* trisilicon tetranitride (Si₃N₄) [P6₃/m, No. 176], β-Si₃N₄-type phase, tensile loading in the [0001] direction, all other stresses zero: r2SCAN meta-GGA strain energy at 15% tensile strain 284.7 meV per atom, strain energy at 17.5% tensile strain 366.0 meV per atom, strain energy at 20% tensile strain 450.9 meV per atom, strain energy at 22.5% tensile strain 537.1 meV per atom, strain energy at 25% tensile strain 622.5 meV per atom, strain energy at 26.2% tensile strain 663.7 meV per atom
* Mo in place of one Ni atom 1.6 Å below the Ni/Si-terminated NiSi(010) surface, axes b < a < c: r2SCAN+rVV10 on rescaled rev-vdW-DF2 geometries (remark: the same calculation in rev-vdW-DF2 missed its lab check on pure metals) incorporation energy of Mo in place of Ni with respect to crystalline Mo and ferromagnetic crystalline Ni 1.16 eV, energy change on moving the impurity to this site from an equivalent site 5.0 Å below the surface -0.65 eV
* Ca/Ta co-doped zinc-blende GaN (25% Ca and 12.5% Ta, as fractions of cation sites), cell and ions relaxed to zero stress, single Ga₃₀Ca₁₂Ta₆N₄₈ SQS cell: r2SCAN+rVV10 effective coordination number (ECN) of N 3.3, average length of bonds to N 1.981 Å
* amorphous In-Ga-O with In:Ga = 3:1, O atom (neighbours In at 2.04 Å (which has 6 O), In at 2.09 Å (5 O), In at 2.13 Å (6 O); 3.0 Å from the defect) at an O vacancy (charge +1; the missing O was bonded to 1 In and 2 Ga; nearest metals Ga at 1.7 Å, Ga at 2.2 Å, In at 2.2 Å, In at 3.2 Å and Ga at 3.2 Å): HSE06 on r2SCAN geometries (remark: a learned potential made the glass; this form is never the stable one in HSE06) s-orbital spin population in the atom's PAW sphere 0.004 electrons, p-orbital spin population in the atom's PAW sphere 0.044 electrons
* amorphous In-Ga oxide (In:Ga = 1:5), O atom (neighbours Ga at 1.87 Å (which has 4 O), Ga at 1.90 Å (5 O), Ga at 1.93 Å (4 O); 2.35 Å from the defect) at interstitial H (charge -1; as H on metal; nearest metals Ga at 1.7 Å, Ga at 1.8 Å, Ga at 2.3 Å, Ga at 2.8 Å and In at 3.3 Å): LAK ΔSCF on r2SCAN geometries (remark: not checked against measurements; a learned potential made the glass; usually not the lowest form at this charge; without the cell's charged background, about 0.2 eV higher per unit of positive charge) ΔEB(O 1s) with respect to the pristine-film O average -0.13 eV
* disilicon dinitride oxide (Si₂N₂O) [Cmc2₁, No. 36], carbon on the nitrogen site (C_{N}), charge 0, spin 1/2, about C1 symmetry, nucleus: Si with 1 O at 1.63 Å, 2 N at 1.72 to 1.73 Å and 1 C at 1.80 Å, 1.8 Å from the atom with the most spin, mean of 2 alike: HSE06 hybrid DFT (remark: the isotropic part lacks core polarization) ²⁹Si HFC Axx (principal value of smallest magnitude) 34.8 MHz, median-magnitude eigenvalue of A(²⁹Si) 37.3 MHz, largest-magnitude principal value of the ²⁹Si hyperfine tensor 39.0 MHz
* amorphous WO₃ with 4.1 OH/nm² (model of the native oxide on W), reaction O-H* + Ru(EtCp)2 → O-Ru(EtCp)* + EtCpH (Ru(EtCp)2 = bis(ethylcyclopentadienyl)ruthenium) at a full inhibitor layer of (dimethylamino)trimethylsilane (bound by SiMe3(NMe2) + H* → SiC3H9* + C2H7N; 2.7 per nm²), surface cell area 1.46 nm²: r2SCAN+rVV10 (remark: an unconfirmed saddle; one patch of a glass that a learned potential made) net Bader charge of the reacting O atom at the TS -1.03 e, net Bader charge of the reacting H atom at the TS 0.05 e, net Bader charge of the reacting Ru atom at the TS 0.84 e, net Bader charge of the reacting C atom at the TS 0.01 e
* amorphous indium gallium zinc oxide with an atomic ratio of In:Ga:Zn = 1:2:1, Zn atom (bonded to 4 O; 3.64 Å from the defect) at an O vacancy (charge +2; the missing O was bonded to 1 In, 1 Ga and 1 Zn; nearest metals Zn at 2.1 Å, Ga at 2.7 Å, In at 2.9 Å, Zn at 3.4 Å and Ga at 3.5 Å): LAK on r2SCAN geometries (remark: such values missed their lab check; a learned potential made the glass; includes a lasting rearrangement of the glass) QCC C_Q for Zn-67 20.0 MHz
* gas-phase reaction Ta(NtBu)(OtBu)3 → Ta(NtBu)(OtBu)2 + OtBu: a collision-limit estimate on ωB97M-V//PBE0-D3(BJ) (remark: not checked against measurements) log10 of the upper-bound first-order rate constant (s⁻¹) in the high-pressure limit at 200 °C -31.9, log10 of the upper-bound first-order rate constant (s⁻¹) in the high-pressure limit at 300 °C -22.5, log10 of the upper-bound first-order rate constant (s⁻¹) in the high-pressure limit at 400 °C -15.9
* 4H-carborundum [P6₃mc, No. 186], fluorine–fluorine complex (Fᵢ–Fᵢ), most stable configuration of each charge state: r2SCAN meta-GGA (remark: the pair may not be bound; not checked against measurements) relaxation volume for q = -2, EF at the VBM 18.2 Å^3, relaxation volume for q = -2, EF at the CBM 17.5 Å^3, rate of change of the formation energy with equibiaxial tensile strain in (001), charge -2, Fermi level at the top of the valence band -379 meV/%, ∂E_form/∂ε for [100] uniaxial loading with free lateral relaxation, tensile strain positive, charge -2, Fermi energy at the VBM -152 meV/%
* tetragonal (P42/nmc) Hf0.5Zr0.5O2 with Zn on 3.12% of the cation sites and compensating vacancies on 1.56% of the O sites, clamped to the polar phase's (001) plane at +2% biaxial strain, in its own lowest orientation, one quasi-random Zr16Hf15ZnO63 cell: r2SCAN+rVV10 (remark: not checked against measurements; the tetragonal cell is distorted, and is tetragonal only on average) mean electronic dielectric constant 4.82
* titanium disilicide (TiSi₂) [Fddd, No. 70], suspended 0.44 nm diameter [010]-oriented nanowire, crystal axes a, b, c in increasing length, each repeating unit containing 9 atoms as Ti₃Si₆: RPBE on rescaled r2SCAN geometries (remark: this method missed its lab check on elements' work functions; partly reconstructed from the ideal cut; counted from a Fermi level inside its gap) Φ 4.26 eV
* the gas-phase dissociation SnCl4(NHMe2) → SnCl3(NHMe2) + Cl: r2SCAN-D4//ωB97X-D3(BJ) (remark: not checked against measurements) ΔE_diss(0 K) 3.30 eV
* pair of neutral Sb and Pt atoms in vacuum, lowest potential curve found, separated-atom asymptote set to zero: scalar-relativistic Hartree-Fock (remark: not checked against measurements) interaction potential at an internuclear distance of 0.9 Å 513.5 eV, interaction potential at an internuclear distance of 1 Å 327.2 eV, interaction potential at an internuclear distance of 1.1 Å 211.7 eV
* cyclo[CH₂CH₂CH₂CH₂CH₂CH] adsorbate on the Si-terminated (112) facet of tetragonal WSi₂: optB88-vdW//rev-vdW-DF2 (remark: the same calculation in rev-vdW-DF2 missed its lab check) energy of formation from CH₄(g) and H₂(g) 3.00 eV
* rhombohedral perovskite lanthanum aluminium oxide, antimony on the lanthanum site (Sb_{La}): DD-RSH-CAM (remark: a further charge may be stable) most positive stable charge state 2 e, minimum stable charge q_min 0.00 e